Calculated properties

Q: What does DFT-r2SCAN give for H at an interstitial site in amorphous InGaZnO4 formed by cooling at 3 K/ps (remark: a learned potential made the glass; not checked against measurements; some of its traps are shallow in r2SCAN, and may ionise in a larger cell)?
A: The site-to-site standard deviation of the energy difference between the OH configuration with two adjacent trapped electrons and the hydride configuration (q = -1) is 0.30 eV.